DFT results

We ran r2SCAN on MnTiC in P6̄2m (remark: metallic, and in good metals electrons carry most of the heat) and found that its Pugh's ratio B/G is 1.40, its compressional wave velocity is 9.37 km/s, its S-wave velocity VS is 5.66 km/s, its average sound velocity is 6.26 km/s, its ΘD is 878 K and its minimum lattice thermal conductivity κ_min is 2.6 W m⁻¹ K⁻¹.
We ran r2SCAN on Hf₂CuLaN₄ in Cmcm and found that its Pugh's ratio B/G is 1.70, its compressional wave velocity is 6.01 km/s, its S-wave velocity VS is 3.45 km/s, its average sound velocity is 3.84 km/s, its ΘD is 490 K and its minimum lattice thermal conductivity κ_min is 1.3 W m⁻¹ K⁻¹.
We ran r2SCAN+U+rVV10 on C₂H₁₀MoN₂O₁₀S₂ in C2/c and found that its Pugh's ratio B/G is 1.78, its compressional wave velocity is 4.47 km/s, its S-wave velocity VS is 2.53 km/s, its average sound velocity is 2.82 km/s, its ΘD is 404 K and its minimum lattice thermal conductivity κ_min is 1.2 W m⁻¹ K⁻¹.
We ran r2SCAN on SnCuCe in P6₃mc (remark: metallic, and in good metals electrons carry most of the heat) and found that its Pugh's ratio B/G is 1.56, its compressional wave velocity is 4.09 km/s, its S-wave velocity VS is 2.40 km/s, its average sound velocity is 2.66 km/s, its ΘD is 276 K and its minimum lattice thermal conductivity κ_min is 0.60 W m⁻¹ K⁻¹.
When Hf₂SeS₃ in P3̄m1 is calculated with r2SCAN+rVV10, the Pugh's ratio B/G is 1.42, the compressional wave velocity is 3.37 km/s, the S-wave velocity VS is 2.03 km/s, the average sound velocity is 2.25 km/s, the ΘD is 235 K and the minimum lattice thermal conductivity κ_min is 0.51 W m⁻¹ K⁻¹.
We ran r2SCAN on Zn₂La₈Si in C2/m (remark: metallic, and in good metals electrons carry most of the heat) and found that its Pugh's ratio B/G is 2.75, its compressional wave velocity is 2.88 km/s, its S-wave velocity VS is 1.42 km/s, its average sound velocity is 1.60 km/s, its ΘD is 152 K and its minimum lattice thermal conductivity κ_min is 0.32 W m⁻¹ K⁻¹.
When Ti₃HfC₂S₂ in P3m1 is calculated with r2SCAN (remark: metallic, and in good metals electrons carry most of the heat), the Pugh's ratio B/G is 1.31, the compressional wave velocity is 7.54 km/s, the S-wave velocity VS is 4.64 km/s, the average sound velocity is 5.12 km/s, the ΘD is 646 K and the minimum lattice thermal conductivity κ_min is 1.7 W m⁻¹ K⁻¹.
We ran r2SCAN on AlCa₃N₃ in P2₁/c and found that its Pugh's ratio B/G is 1.92, its compressional wave velocity is 7.50 km/s, its S-wave velocity VS is 4.16 km/s, its average sound velocity is 4.63 km/s, its ΘD is 565 K and its minimum lattice thermal conductivity κ_min is 1.5 W m⁻¹ K⁻¹.